{"formula": "AlHI(a) → AlI(a) + H(a) on RhAl(110)-Al/Rh", "xc": "harmonic transition-state theory on RPBE//rev-vdW-DF2", "remark": "a bond is so stretched that an adsorbate may be little more than its pieces", "log10 of the forward rate constant in s⁻¹ (200 °C)": 13.0, "log10 of the forward rate constant in s⁻¹ (300 °C)": 13.0, "log10 of the forward rate constant in s⁻¹ (400 °C)": 13.0}
{"formula": "reaction Ir(acac)2* + O* → Ir(acac)* + CH3C(O)2CHC(CH3)O* on Ir(111)", "case": "acac: acetylacetonate", "xc": "harmonic transition-state theory on rev-vdW-DF2", "remark": "this method missed its lab check on barriers; the saddle is only one stage's, and another may be higher; a lower path, on which other bonds change too, may exist; a much lower path may exist; DFT didn't follow the whole path", "log10 of the forward rate constant in s⁻¹ (200 °C, per site at unit coverages)": -11.6, "log10 of the forward rate constant in s⁻¹ (300 °C, per site at unit coverages)": -7.2, "log10 of the forward rate constant in s⁻¹ (400 °C, per site at unit coverages)": -4.2, "log10 of the backward rate constant in s⁻¹ (300 °C, per site at unit coverages)": -7.3}